DFT results

Compound  Case  Method  Remark  Result
aqueous cleavage of the Si-O bond of SiH-O at a corner of the cage Si4O6, whose other corners bear H (a cluster model of hydrogen silsesquioxane) by HF  microsolvated by 3 extra waters, 1 mol/L etchant, associative route  ωB97M-V/SMD//B3LYP-D4  this method missed its lab check  Gibbs energy of the reactant complex relative to the separated reactants (25 °C) 33.1 kJ/mol; Gibbs energy of the first transition state relative to the separated reactants (Si-F forms and H transfer, 25 °C) 38.7 kJ/mol; Gibbs energy of the intermediate relative to the separated reactants (adduct, 25 °C) 24.8 kJ/mol; Gibbs energy of the product complex relative to the separated reactants (25 °C) -52.1 kJ/mol
HF₂⁻-induced Si–Si bond breaking in SiH(OSiH₃)(SiH₃)–SiH₃ in water (cluster model for native silicon oxide)  microsolvated by 3 extra waters, 1 mol/L etchant, associative route  ωB97M-V/C-PCM//B3LYP-D4  this method missed its lab check  Gibbs energy of the reactant complex relative to the separated reactants (25 °C) 41.2 kJ/mol; Gibbs energy of the first intermediate relative to the separated reactants (adduct, 25 °C) 32.9 kJ/mol; Gibbs energy of the second transition state relative to the separated reactants (Si-Si breaks, 25 °C) 69.3 kJ/mol; Gibbs energy of the second intermediate relative to the separated reactants (with the bond broken and a new group on the center, 25 °C) 61.1 kJ/mol; Gibbs energy of the third transition state relative to the separated reactants (2 H transfers, 25 °C) 68.5 kJ/mol; Gibbs energy of the product complex relative to the separated reactants (25 °C) -99.0 kJ/mol
the aqueous cleavage of the Al-O bond of Al(OH)2(H2O)-OSi(OH)3 (a cluster model of a silicate of Al) by acetic acid  3 further explicit waters, etchant at 1 mol/L, a path on which the metal first binds the new group  ωB97M-V/C-PCM//B3LYP-D4  this method missed its lab check; includes the metal's uptake of water; the metal may hold too few waters; forms with a further bridge, which can be much lower, were left out  Gibbs energy of the reactant complex relative to the separated reactants (25 °C) -17.4 kJ/mol; Gibbs energy of the first transition state relative to the separated reactants (Al-O forms, 25 °C) -12.9 kJ/mol; Gibbs energy of the first intermediate relative to the separated reactants (with the bond whole and a new group other than water on the metal, 25 °C) -29.3 kJ/mol; Gibbs energy of the second transition state relative to the separated reactants (H transfer, 25 °C) -6.5 kJ/mol; Gibbs energy of the second intermediate relative to the separated reactants (with the bond whole and a new group other than water on the metal, 25 °C) -7.4 kJ/mol; Gibbs energy of the third transition state relative to the separated reactants (Al-O breaks, 25 °C) 10.8 kJ/mol
Si–Si bond cleavage by HF in water at the (100)-like Si(OH)₂-Si edge site of the H-terminated Si10 cage cluster  microsolvated by 3 extra waters, 1 mol/L etchant, associative route  r2SCAN-D4/SMD//B3LYP-D4  this method missed its lab check  Gibbs energy of the reactant complex relative to the separated reactants (25 °C) 10.4 kJ/mol; Gibbs energy of the first transition state relative to the separated reactants (Si-F forms and 2 H transfers, 25 °C) 49.7 kJ/mol; Gibbs energy of the first intermediate relative to the separated reactants (adduct, 25 °C) 47.4 kJ/mol; Gibbs energy of the second intermediate relative to the separated reactants (with the bond broken and a new group on the center, 25 °C) 36.7 kJ/mol; Gibbs energy of the third transition state relative to the separated reactants (2 H transfers, 25 °C) 30.4 kJ/mol; Gibbs energy of the product complex relative to the separated reactants (25 °C) -84.2 kJ/mol
Si-N bond breaking by HF₂⁻(aq) in SiCN modeled as a Si(CH₃)(NH₂)₂-NHSiH₃ cluster  microsolvated by 3 extra waters, 1 mol/L etchant, associative route  PBE0-D3(BJ)/SMD//B3LYP-D4  this method missed its lab check  Gibbs energy of the reactant complex relative to the separated reactants (25 °C) 16.4 kJ/mol; Gibbs energy of the first transition state relative to the separated reactants (Si-F forms, 25 °C) 40.7 kJ/mol; Gibbs energy of the first intermediate relative to the separated reactants (adduct, 25 °C) -18.6 kJ/mol; Gibbs energy of the second intermediate relative to the separated reactants (adduct, 25 °C) 52.2 kJ/mol; Gibbs energy of the third intermediate relative to the separated reactants (adduct, 25 °C) 15.7 kJ/mol; Gibbs energy of the fourth transition state relative to the separated reactants (Si-N breaks, 25 °C) 25.6 kJ/mol
aqueous-phase oxidation of Ge(SiH₃)(OH)₂-SiH₃ (a model cluster for SiGe) with H₂O₂ at the Ge-Si bond  2 more waters included explicitly, 1 mol dm⁻³ etchant, oxidation proceeds stepwise  r2SCAN-D4/SMD//B3LYP-D4  this method missed its lab check  Gibbs energy of the reactant complex relative to the separated reactants (25 °C) 9.1 kJ/mol; Gibbs energy of the first intermediate relative to the separated reactants (with the bond whole, 25 °C) 67.4 kJ/mol; Gibbs energy of the second intermediate relative to the separated reactants (with the bond whole, 25 °C) 54.5 kJ/mol; Gibbs energy of the third transition state relative to the separated reactants (Ge-O forms, Ge-Si breaks, O-O breaks and 3 H transfers, 25 °C) 53.9 kJ/mol; Gibbs energy of the product complex relative to the separated reactants (25 °C) -438.6 kJ/mol
breaking of the Si-Ge bond in a cluster model of SiGe, SiH(GeH₃)(OH)-GeH₃, on reaction with F⁻ in the aqueous phase  microsolvated by 3 extra waters, 1 mol/L etchant, associative route  PBE0-D3(BJ)/SMD//B3LYP-D4  this method missed its lab check  Gibbs energy of the reactant complex relative to the separated reactants (25 °C) 17.7 kJ/mol; Gibbs energy of the first transition state relative to the separated reactants (Si-F forms, 25 °C) 43.4 kJ/mol; Gibbs energy of the first intermediate relative to the separated reactants (adduct, 25 °C) 30.3 kJ/mol; Gibbs energy of the second transition state relative to the separated reactants (Si-Ge breaks, 25 °C) 41.4 kJ/mol; Gibbs energy of the second intermediate relative to the separated reactants (with the bond broken and a new group on the center, 25 °C) 36.5 kJ/mol; Gibbs energy of the third transition state relative to the separated reactants (H transfer, 25 °C) 40.8 kJ/mol
the aqueous cleavage of the Si-F bond of Si(OH)3-F by water (helped by H3PO4)  3 further explicit waters, etchant at 1 mol/L, associative path  PBE0-D3(BJ)/SMD//B3LYP-D4  this method missed its lab check  Gibbs energy of the reactant complex relative to the separated reactants (25 °C) 4.9 kJ/mol; Gibbs energy of the first transition state relative to the separated reactants (Si-O forms, 25 °C) 50.3 kJ/mol; Gibbs energy of the first intermediate relative to the separated reactants (adduct, 25 °C) 41.5 kJ/mol; Gibbs energy of the second intermediate relative to the separated reactants (adduct, 25 °C) 52.6 kJ/mol; Gibbs energy of the third transition state relative to the separated reactants (Si-F breaks and H transfer, 25 °C) 71.9 kJ/mol; Gibbs energy of the product complex relative to the separated reactants (25 °C) 32.2 kJ/mol
solution-phase oxidation by HO₂⁻ of the Si–Si linkage in Si(OH)₂F–SiH₃ (a cluster mimicking silicon, with water as solvent)  3 more waters included explicitly, 1 mol dm⁻³ etchant, oxidation proceeds stepwise  ωB97M-V/C-PCM//B3LYP-D4  this method missed its lab check  Gibbs energy of the reactant complex relative to the separated reactants (25 °C) -32.5 kJ/mol; Gibbs energy of the first transition state relative to the separated reactants (Si-O forms, 25 °C) -6.1 kJ/mol; Gibbs energy of the intermediate relative to the separated reactants (adduct, 25 °C) -39.8 kJ/mol; Gibbs energy of the second transition state relative to the separated reactants (Si-O forms, Si-Si breaks, O-O breaks and H transfer, 25 °C) 0.1 kJ/mol; Gibbs energy of the product complex relative to the separated reactants (25 °C) -574.8 kJ/mol
aqueous Si–O bond cleavage by H2O, assisted by NH₃, in the low-k organosilicate model cluster Si(CH₃)₃-OSiH₃  direct reaction in 1 M etchant without forming an adduct, 3 extra explicit solvent waters  ωB97M-V/SMD//B3LYP-D4  this method missed its lab check  Gibbs energy of the reactant complex relative to the separated reactants (25 °C) 28.7 kJ/mol; Gibbs energy of the transition state relative to the separated reactants (Si-O forms, Si-O breaks and H transfer, 25 °C) 93.4 kJ/mol; Gibbs energy of the product complex relative to the separated reactants (25 °C) 35.8 kJ/mol
acid attack by aqueous H₃O⁺ on the silicon nitride model cluster SiF₃-NHSiH₃ with hydrolysis of its Si–N bond  microsolvated by 3 extra waters, 1 mol/L etchant, associative route  PBE0-D3(BJ)/SMD//B3LYP-D4  this method missed its lab check; probably too high, as the hydronium must stay beside the bond  Gibbs energy of the reactant complex relative to the separated reactants (25 °C) 33.1 kJ/mol; Gibbs energy of the first transition state relative to the separated reactants (Si-O forms, 25 °C) 54.7 kJ/mol; Gibbs energy of the first intermediate relative to the separated reactants (adduct, 25 °C) 46.0 kJ/mol; Gibbs energy of the second transition state relative to the separated reactants (2 H transfers, 25 °C) 45.9 kJ/mol; Gibbs energy of the product complex relative to the separated reactants (25 °C) -22.7 kJ/mol
aqueous cleavage of the Si-N bond of SiCl(OH)2-NHSiH3 (a cluster model of nitride with leftover Cl) by acid hydrolysis with H3O⁺  microsolvated by 3 extra waters, 1 mol/L etchant, associative route  r2SCAN-D4/SMD//B3LYP-D4  this method missed its lab check  Gibbs energy of the reactant complex relative to the separated reactants (25 °C) 29.4 kJ/mol; Gibbs energy of the first transition state relative to the separated reactants (Si-O forms, 25 °C) 56.6 kJ/mol; Gibbs energy of the first intermediate relative to the separated reactants (adduct, 25 °C) 30.7 kJ/mol; Gibbs energy of the second transition state relative to the separated reactants (H transfer, 25 °C) 30.4 kJ/mol; Gibbs energy of the second intermediate relative to the separated reactants (adduct, 25 °C) 6.6 kJ/mol; Gibbs energy of the third transition state relative to the separated reactants (Si-N breaks, 25 °C) 35.5 kJ/mol
the aqueous cleavage of the In-O bond of In(OH)2(H2O)-OSi(OH)3 (a cluster model of a silicate of In) by OH⁻  3 further explicit waters, etchant at 1 mol/L, hydrolysis  r2SCAN-D4/SMD//B3LYP-D4  this method missed its lab check; includes the metal's uptake of water; the metal may hold too few waters; forms with a further bridge, which can be much lower, were left out  Gibbs energy of the reactant complex relative to the separated reactants (25 °C) -69.4 kJ/mol; Gibbs energy of the transition state relative to the separated reactants (In-O breaks, 25 °C) -44.1 kJ/mol; Gibbs energy of the product complex relative to the separated reactants (25 °C) -50.7 kJ/mol
aqueous-phase Si–N bond cleavage by H2O in the silicon nitride model cluster Si(NHSiH₃)₂(OH)-NHSiH₃  extra explicit H2O: 3, medium: pure water, mechanism: direct with no adduct  PBE0-D3(BJ)/SMD//B3LYP-D4  this method missed its lab check  Gibbs energy of the reactant complex relative to the separated reactants (25 °C) 13.8 kJ/mol; Gibbs energy of the transition state relative to the separated reactants (Si-O forms, Si-N breaks and 3 H transfers, 25 °C) 100.4 kJ/mol; Gibbs energy of the product complex relative to the separated reactants (25 °C) -18.7 kJ/mol
aqueous cleavage of the Si-N bond of Si(OH)3-NHSiH3 (a cluster model of silicon nitride) by H2O2 (keeping its O-O bond)  microsolvated by 3 extra waters, 1 mol/L etchant, associative route  ωB97M-V/C-PCM//B3LYP-D4  this method missed its lab check  Gibbs energy of the reactant complex relative to the separated reactants (25 °C) 16.7 kJ/mol; Gibbs energy of the first intermediate relative to the separated reactants (adduct, 25 °C) 94.4 kJ/mol; Gibbs energy of the second intermediate relative to the separated reactants (adduct, 25 °C) 20.6 kJ/mol; Gibbs energy of the third transition state relative to the separated reactants (Si-N breaks, 25 °C) 33.2 kJ/mol; Gibbs energy of the product complex relative to the separated reactants (25 °C) -3.2 kJ/mol
Zr–N bond cleavage in Zr(OH)₃-NHZr(OH)₃ (a cluster model of an oxidized zirconium nitride surface) by H₃PO₄ in aqueous solution  1 M etchant, 3 more waters treated explicitly, bond from the metal to the incoming group forms first  ωB97M-V/C-PCM//B3LYP-D4  this method missed its lab check; includes the metal's uptake of water; the metal may hold too few waters; forms with a further bridge, which can be much lower, were left out  Gibbs energy of the reactant complex relative to the separated reactants (25 °C) -185.2 kJ/mol; Gibbs energy of the first transition state relative to the separated reactants (Zr-O forms, 25 °C) -199.7 kJ/mol; Gibbs energy of the intermediate relative to the separated reactants (with the bond whole and a new group other than water on the metal, 25 °C) -238.0 kJ/mol; Gibbs energy of the product complex relative to the separated reactants (25 °C) -265.2 kJ/mol
the aqueous cleavage of the Si-O bond of Si(CH2Cl)(OH)2-OSiH3 (a cluster model of a low-k film or a silane's monolayer) by water (helped by H3PO4)  3 further explicit waters, etchant at 1 mol/L, associative path  PBE0-D3(BJ)/SMD//B3LYP-D4  this method missed its lab check  Gibbs energy of the reactant complex relative to the separated reactants (25 °C) 9.6 kJ/mol; Gibbs energy of the intermediate relative to the separated reactants (adduct, 25 °C) 83.8 kJ/mol; Gibbs energy of the product complex relative to the separated reactants (25 °C) 26.1 kJ/mol
the aqueous cleavage of the Sn-O bond of Sn(OH)3-OSi(OH)3 (a cluster model of a silicate of Sn) by F⁻  3 further explicit waters, etchant at 1 mol/L, a path on which the metal first binds the new group  r2SCAN-D4/SMD//B3LYP-D4  this method missed its lab check; includes the metal's uptake of water; the metal may hold too few waters; forms with a further bridge, which can be much lower, were left out  Gibbs energy of the reactant complex relative to the separated reactants (25 °C) -41.1 kJ/mol; Gibbs energy of the first transition state relative to the separated reactants (Sn-F forms, 25 °C) -25.2 kJ/mol; Gibbs energy of the first intermediate relative to the separated reactants (with the bond whole and a new group other than water on the metal, 25 °C) -78.6 kJ/mol; Gibbs energy of the second transition state relative to the separated reactants (2 H transfers, 25 °C) -58.1 kJ/mol; Gibbs energy of the second intermediate relative to the separated reactants (with the bond whole and a new group other than water on the metal, 25 °C) -64.7 kJ/mol; Gibbs energy of the third transition state relative to the separated reactants (Sn-O breaks, 25 °C) -45.6 kJ/mol
the aqueous cleavage of the Si-Ge bond of SiF3-GeH3 (a cluster model of SiGe) by water  3 further explicit waters, in pure water, associative path  PBE0-D3(BJ)/SMD//B3LYP-D4  this method missed its lab check  Gibbs energy of the reactant complex relative to the separated reactants (25 °C) 24.5 kJ/mol; Gibbs energy of the first transition state relative to the separated reactants (Si-O forms and H transfer, 25 °C) 57.4 kJ/mol; Gibbs energy of the intermediate relative to the separated reactants (adduct, 25 °C) 12.9 kJ/mol; Gibbs energy of the second transition state relative to the separated reactants (Si-Ge breaks and 2 H transfers, 25 °C) 75.2 kJ/mol; Gibbs energy of the product complex relative to the separated reactants (25 °C) -61.0 kJ/mol
aqueous-phase scission of the silicon–oxygen bond in Si(OH)F₂-OSiH₃ (a molecular model for SiO₂) by H₃PO₄  microsolvated by 3 extra waters, 1 mol/L etchant, associative route  LC-ωPBE-D3(BJ)/SMD//B3LYP-D4  this method missed its lab check  Gibbs energy of the reactant complex relative to the separated reactants (25 °C) 10.9 kJ/mol; Gibbs energy of the first transition state relative to the separated reactants (Si-O forms, 25 °C) 36.4 kJ/mol; Gibbs energy of the first intermediate relative to the separated reactants (adduct, 25 °C) 26.9 kJ/mol; Gibbs energy of the second intermediate relative to the separated reactants (adduct, 25 °C) 45.8 kJ/mol; Gibbs energy of the third transition state relative to the separated reactants (Si-O breaks, 25 °C) 50.7 kJ/mol; Gibbs energy of the product complex relative to the separated reactants (25 °C) 43.2 kJ/mol
Nb–N bond cleavage in NbO(OH)₂-NHNbO(OH)₂ (a cluster model of an oxidized niobium nitride surface) by HCl in aqueous solution  reactants plus 3 explicit H2O, preformed etchant complex conc. 1 M, incoming group attaches to the metal first  PBE0-D3(BJ)/SMD//B3LYP-D4  this method missed its lab check; includes the metal's uptake of water; the metal may hold too few waters; forms with a further bridge, which can be much lower, were left out  Gibbs energy of the reactant complex relative to the separated reactants (25 °C) -63.0 kJ/mol; Gibbs energy of the first transition state relative to the separated reactants (Nb-Cl forms, 25 °C) -39.6 kJ/mol; Gibbs energy of the intermediate relative to the separated reactants (with the bond whole and a new group other than water on the metal, 25 °C) -68.1 kJ/mol; Gibbs energy of the product complex relative to the separated reactants (25 °C) -110.6 kJ/mol
aqueous reaction Si(NH₂)₃-N(SiH₃)₂ + HF + CH3COOH (Si–N cleavage, silicon nitride cluster model)  3 additional explicit water molecules, 1 M preassociated etchant, associative pathway  PBE0-D3(BJ)/SMD//B3LYP-D4  this method missed its lab check  Gibbs energy of the reactant complex relative to the separated reactants (25 °C) -10.7 kJ/mol; Gibbs energy of the first transition state relative to the separated reactants (Si-F forms, 25 °C) 6.5 kJ/mol; Gibbs energy of the first intermediate relative to the separated reactants (adduct, 25 °C) -47.9 kJ/mol; Gibbs energy of the second intermediate relative to the separated reactants (adduct, 25 °C) -61.2 kJ/mol; Gibbs energy of the third transition state relative to the separated reactants (Si-O forms, 25 °C) -30.7 kJ/mol; Gibbs energy of the third intermediate relative to the separated reactants (adduct, 25 °C) -48.2 kJ/mol
Ge–H bond oxidation in GeH(GeH₃)₂-H (germanium cluster model) by aqueous H₂O₂  concerted oxidation with 3 additional explicit waters, etchant concentration 1 mol L⁻¹  DLPNO-CCSD(T)/CBS//B3LYP-D4 plus ωB97M-V/SMD solvation  this method missed its lab check  Gibbs energy of the reactant complex relative to the separated reactants (25 °C) 31.6 kJ/mol; Gibbs energy of the transition state relative to the separated reactants (Ge-O forms, H-O forms, Ge-H breaks, O-O breaks and 4 H transfers, 25 °C) 132.1 kJ/mol; Gibbs energy of the product complex relative to the separated reactants (25 °C) -339.8 kJ/mol
oxidation of the Si-H bond in the SiGe cluster model Si(GeH₃)F₂-H by aqueous peracetic acid  3 more waters included explicitly, 1 mol dm⁻³ etchant, oxidation proceeds stepwise  PBE0-D3(BJ)/SMD//B3LYP-D4  this method missed its lab check  Gibbs energy of the reactant complex relative to the separated reactants (25 °C) 26.0 kJ/mol; Gibbs energy of the first transition state relative to the separated reactants (Si-O forms and H transfer, 25 °C) 28.9 kJ/mol; Gibbs energy of the intermediate relative to the separated reactants (adduct, 25 °C) 31.0 kJ/mol; Gibbs energy of the second transition state relative to the separated reactants (H-O forms, Si-H breaks, O-O breaks and H transfer, 25 °C) 57.3 kJ/mol; Gibbs energy of the product complex relative to the separated reactants (25 °C) -435.8 kJ/mol
aqueous cleavage of the Si-Cl bond of Si(OSiH3)2(OH)-Cl (a cluster model of SiO2 with leftover Cl) by water (helped by HF)  microsolvated by 3 extra waters, 1 mol/L etchant, associative route  ωB97M-V/SMD//B3LYP-D4  this method missed its lab check  Gibbs energy of the reactant complex relative to the separated reactants (25 °C) 27.4 kJ/mol; Gibbs energy of the first transition state relative to the separated reactants (Si-O forms and H transfer, 25 °C) 47.0 kJ/mol; Gibbs energy of the intermediate relative to the separated reactants (adduct, 25 °C) 36.3 kJ/mol; Gibbs energy of the second transition state relative to the separated reactants (Si-Cl breaks and H transfer, 25 °C) 42.5 kJ/mol; Gibbs energy of the product complex relative to the separated reactants (25 °C) -10.9 kJ/mol
aqueous oxidation of the Si-Si bond of SiH(GeH3)2-SiH3 (a cluster model of SiGe) by peracetic acid  concerted oxidation with 3 additional explicit waters, etchant concentration 1 mol L⁻¹  LC-ωPBE-D3(BJ)/SMD//B3LYP-D4  this method missed its lab check  Gibbs energy of the reactant complex relative to the separated reactants (25 °C) 20.1 kJ/mol; Gibbs energy of the transition state relative to the separated reactants (2 Si-O bonds form, Si-Si breaks, O-O breaks and 2 H transfers, 25 °C) 131.4 kJ/mol; Gibbs energy of the product complex relative to the separated reactants (25 °C) -454.1 kJ/mol
OH⁻-induced Si–C bond scission in SiF₃–CH₃ (low-k OSG cluster model) in aqueous solution  microsolvated by 4 extra waters, 1 mol/L etchant, associative route  ωB97M-V/C-PCM//B3LYP-D4  this method missed its lab check  Gibbs energy of the reactant complex relative to the separated reactants (25 °C) 38.9 kJ/mol; Gibbs energy of the first intermediate relative to the separated reactants (adduct, 25 °C) -46.0 kJ/mol; Gibbs energy of the second transition state relative to the separated reactants (Si-O forms, 25 °C) -5.4 kJ/mol; Gibbs energy of the second intermediate relative to the separated reactants (adduct, 25 °C) -6.6 kJ/mol; Gibbs energy of the third transition state relative to the separated reactants (Si-C breaks and H transfer, 25 °C) 90.8 kJ/mol; Gibbs energy of the product complex relative to the separated reactants (25 °C) -156.1 kJ/mol
Si-Ge bond breaking by OH⁻(aq) in SiGe modeled as a SiH₂F-GeH₃ cluster  microsolvated by 3 extra waters, 1 mol/L etchant, associative route  ωB97M-V/SMD//B3LYP-D4  this method missed its lab check  Gibbs energy of the reactant complex relative to the separated reactants (25 °C) 34.7 kJ/mol; Gibbs energy of the first intermediate relative to the separated reactants (adduct, 25 °C) -23.2 kJ/mol; Gibbs energy of the second transition state relative to the separated reactants (Si-Ge breaks, 25 °C) -21.2 kJ/mol; Gibbs energy of the second intermediate relative to the separated reactants (with the bond broken and a new group on the center, 25 °C) -33.3 kJ/mol; Gibbs energy of the third transition state relative to the separated reactants (H transfer, 25 °C) -27.2 kJ/mol; Gibbs energy of the product complex relative to the separated reactants (25 °C) -106.3 kJ/mol
aqueous-phase hydrolysis of the Si-O linkage by H₃O⁺ in the Si(OH)₃-OSiH₃ cluster representing SiO₂  microsolvated by 3 extra waters, 1 mol/L etchant, associative route  ωB97M-V/SMD//B3LYP-D4  this method missed its lab check; probably too high, as the hydronium must stay beside the bond  Gibbs energy of the reactant complex relative to the separated reactants (25 °C) 27.3 kJ/mol; Gibbs energy of the first transition state relative to the separated reactants (Si-O forms and H transfer, 25 °C) 83.7 kJ/mol; Gibbs energy of the intermediate relative to the separated reactants (adduct, 25 °C) 81.9 kJ/mol; Gibbs energy of the second transition state relative to the separated reactants (Si-O breaks and H transfer, 25 °C) 85.4 kJ/mol; Gibbs energy of the product complex relative to the separated reactants (25 °C) 48.1 kJ/mol
HF-assisted hydrolysis of the Ge–Ge bond in the germanium cluster model Ge(GeH₃)(OH)₂-GeH₃ in aqueous solution  direct reaction in 1 M etchant without forming an adduct, 3 extra explicit solvent waters  ωB97M-V/C-PCM//B3LYP-D4  this method missed its lab check  Gibbs energy of the reactant complex relative to the separated reactants (25 °C) 17.2 kJ/mol; Gibbs energy of the first transition state relative to the separated reactants (Ge-O forms, Ge-Ge breaks and 3 H transfers, 25 °C) 148.2 kJ/mol; Gibbs energy of the intermediate relative to the separated reactants (with the bond broken and a new group on the center, 25 °C) 152.4 kJ/mol; Gibbs energy of the second transition state relative to the separated reactants (2 H transfers, 25 °C) 166.5 kJ/mol; Gibbs energy of the product complex relative to the separated reactants (25 °C) 20.6 kJ/mol
Ge–H bond-breaking reaction between the OH⁻ anion and the Ge model cluster GeH(GeH₃)₂-H with water as solvent  1 further explicit water, etchant at 1 mol/L, direct path with no adduct  r2SCAN-D4/SMD//B3LYP-D4  this method missed its lab check; with so few waters the separated reactants lie too high, so the etchant seems too reactive  Gibbs energy of the reactant complex relative to the separated reactants (25 °C) 24.4 kJ/mol; Gibbs energy of the intermediate relative to the separated reactants (with the bond broken and a new group on the center, 25 °C) 84.9 kJ/mol; Gibbs energy of the second transition state relative to the separated reactants (H transfer, 25 °C) 82.1 kJ/mol; Gibbs energy of the product complex relative to the separated reactants (25 °C) 10.7 kJ/mol
the aqueous cleavage of the Si-O bond of Si(OH)F2-OSiH3 (a cluster model of SiO2) by HF2⁻  no further explicit waters, etchant at 1 mol/L, associative path  DLPNO-CCSD(T)/CBS//B3LYP-D4 plus ωB97M-V/SMD solvation  this method missed its lab check; with so few waters the separated reactants lie too high, so the etchant seems too reactive  Gibbs energy of the reactant complex relative to the separated reactants (25 °C) -4.8 kJ/mol; Gibbs energy of the first transition state relative to the separated reactants (Si-F forms, 25 °C) 6.7 kJ/mol; Gibbs energy of the intermediate relative to the separated reactants (adduct, 25 °C) -24.8 kJ/mol; Gibbs energy of the second transition state relative to the separated reactants (Si-O breaks and H transfer, 25 °C) 25.0 kJ/mol; Gibbs energy of the product complex relative to the separated reactants (25 °C) -41.5 kJ/mol